Computed values

GeSSe (space group P3m1); PET-MAD-S 1.6+D3(BJ) (machine-learned potential) (remark: without LO-TO splitting); highest phonon wavenumber at q = 0 (without LO–TO splitting) 364 cm^-1